Simulation summary

We ran r2SCAN on monoclinic Sc₄SbAsSe₂ (space group P2/m) and found that its optical dielectric constant (real part, 633 nm) is 5.7 and its imaginary part of the dielectric function at 633 nm is 7.8.
When hexagonal CaLaPd₄Al₂ (space group P-6m2) is calculated with r2SCAN, the optical dielectric constant (real part, 633 nm) is -6.0 and the imaginary part of the dielectric function at 633 nm is 8.0.